Calculated properties

With PBEsol, we obtain for Pb3SnTe4 (Cmmm, #65) a lowest optical phonon at the zone centre (negative if imaginary) of 23.80 cm⁻¹, a mean lattice thermal conductivity at 300 K of 1.948 W/(m K) and a mean lattice thermal conductivity at 300 K with a single isotope of each element of 1.955 W/(m K).

Calculations on SrCd4 (I4/mmm, #139) with PET-MAD-S 1.6 (machine-learned potential) (remark: doubtful: it relaxed to a cell whose proportions differ from the given one's by over 8%) yield a lowest optical phonon at the zone centre (negative if imaginary) of 42.85 cm⁻¹.

Calculations on RaAuSeF (P4/nmm) (-1.5% biaxial strain in the (110) plane) with PET-MAD-S 1.6 (machine-learned potential) yield a lowest optical phonon at the zone centre (negative if imaginary) of -57.91 cm⁻¹.

With PBEsol, we obtain for BaN6 (Fddd) a lowest optical phonon at the zone centre (negative if imaginary) of 50.99 cm⁻¹, a mean electronic relative permittivity of 3.067 and a long-wavelength refractive index (mean over directions) of 1.751.